Calculated properties

ZrPd₂In, (110) slab, ~9 Å thick, outermost In replaced by Mg; HSE06; work function Φ: 3.78 eV
VPt (space group P4/mmm), (110) surface, 17.0 Å film; BEEF-vdW; work function Φ: 4.90 eV
(0 1 0)-oriented La₂AlSi surface (space group Amm2), slab thickness = 4.5 Å; HISS+SOC; work function Φ: 2.91 eV
(0 1 0)-oriented Li₃OsO₄ surface (space group C2/m), slab thickness = 7.2 Å; HSE06 (remark: not the ground state); work function Φ: 5.51 eV
Mg4HfAg5 (space group P4/mmm), (101) surface, 12.5 Å film; mBEEF; work function Φ: 3.93 eV
(112̄0)-oriented SrMgPd₂ surface (space group R3̄m), slab thickness = 6.8 Å; HSE03; work function Φ: 3.40 eV
Mg3Y3AuCu2 (space group P-62m), (10-10) surface, 12.8 Å film; r2SCAN; work function Φ: 3.10 eV
RhSb3S8 (space group R-3m), sheet, 2 layers; HSE06+D3(BJ); work function Φ: 5.26 eV
HfTaSi, (100) film, about 11 Å thick (on the ordered crystal's own axes), with Mo for the outermost Ta; BEEF-vdW; work function Φ: 4.37 eV
(0001)-oriented WCuAl surface (space group P3₁12), slab thickness = 4.2 Å; LDA; work function Φ: 4.67 eV
(0001)-oriented Co₃Ga₂Al₂ surface (space group R3̄m), slab thickness = 12.8 Å; HISS; work function Φ: 4.75 eV
D019 MoCo3 (space group P63/mmc), (0001) surface, 4.0 Å film; WC; work function Φ: 4.77 eV
(1 0 0)-oriented FePd₂Ni₅ surface (space group I4/mmm), slab thickness = 9.1 Å; r2SCAN; work function Φ: 4.77 eV
(101̄1)-oriented PtAg₂ surface (space group P3̄m1), slab thickness = 4.6 Å; PBEsol; work function Φ: 5.02 eV
GeTe, As_Te center (2-fold site) in a sheet, 1 out of 16; PBEsol; work function Φ: 4.59 eV
Zr4CN3 (space group P4/mmm), (110) surface, 4.6 Å film; HSEsol; work function Φ: 2.28 eV
(1 0 0)-oriented NbRhNi surface (space group Amm2), slab thickness = 17.3 Å; LDA; work function Φ: 4.76 eV
Zn2Ga2Al3 (space group C2/m), (100) surface, 11.4 Å film; PBEsol; work function Φ: 4.25 eV
Y₃Ni₂CuAl₃, (101̄0) slab, thickness ≈ 12 Å, indices referred to the ordered cell, Sc substituted for the outermost Y; PBEsol; work function Φ: 3.47 eV
(0 1 0)-oriented NbVMo₂B₄ surface (space group Amm2), slab thickness = 4.7 Å; PBEsol; work function Φ: 4.26 eV
(1 0 0)-oriented YRhAu₂ surface (space group I4̄m2), slab thickness = 6.2 Å; PBEsol; work function Φ: 3.91 eV
(0 1 0)-oriented Ti₂Ru surface (space group Cmcm), slab thickness = 6.6 Å; PBEsol; work function Φ: 4.42 eV
Zr₅In₃, (110) slab, ~8 Å thick ({101} of the parent tetragonal lattice), outermost In replaced by Ga; HSE06; work function Φ: 4.01 eV
(0 0 1)-oriented TiV₃ surface (space group Cmcm), slab thickness = 8.4 Å; vdW-DF-C09; work function Φ: 4.06 eV
(1 0 1)-oriented Co₄CuAl₅ surface (space group P4/mmm), slab thickness = 11.1 Å; PBEsol; work function Φ: 4.20 eV
(112̄0)-oriented CoAl₅ surface (space group P3̄m1), slab thickness = 8.4 Å; PBEsol; work function Φ: 4.04 eV
(1 0 0)-oriented ZrNiSi surface (space group Imm2), slab thickness = 5.9 Å; LDA; work function Φ: 4.44 eV
(101̄0)-oriented Cu₃Ge surface (space group P6₃/mmc), slab thickness = 13.6 Å; PBEsol; work function Φ: 4.69 eV [lab value: Cu3Ge (Pmmn): work function 4.47 eV (epitaxial film on sapphire, average value, Kelvin probe force microscopy)]
Hf2O (space group Pnnm), (010) surface, 8.5 Å film; r2SCAN; work function Φ: 4.03 eV
BaAuIn2Ge (space group I4mm), (100) surface, 9.3 Å film; LDA; work function Φ: 3.90 eV
Ti₃WRu₂, (110) slab, roughly 9 angstroms thick; vdW-DF-cx; work function Φ: 4.21 eV
(1 0 0)-oriented Au₃Ag₂In surface (space group Pmmn), slab thickness = 7.2 Å; r²SCAN+SOC; work function Φ: 4.73 eV